First-principles data

ZrW4Al [P4/nmm] was studied in DFT-r2SCAN, where its shear elastic modulus equals 82 GPa and its elastic modulus (E) equals 216 GPa.
Within a learned potential, on slabs that it relaxed and DFT didn't, Ba3Ti2O5Br2 [I4/mmm] is found to have a Wulff-averaged surface energy from slabs optimized by a machine learning interatomic potential without DFT relaxation of 0.37 J/m2, a percentage area of the dominant form in the equilibrium habit, from slabs optimised with a machine-learned interatomic potential and not DFT of 68 %, a Wulff shape flatness (MLIP-relaxed slabs, no DFT relaxation) of 4.34, a Wulff shape elongation (MLIP-relaxed slabs, no DFT relaxation) of 1 and a Wulff shape sphericity (MLIP-relaxed slabs, no DFT relaxation) of 0.66.
MnBe2P2 [P-3m1] was studied in DFT-r2SCAN, where its V/N equals 14 Å^3/atom.
Within DFT-r2SCAN, CoIr2Al3 [P4/mmm] is found to have a shear elastic modulus of 138 GPa and an elastic modulus (E) of 344 GPa.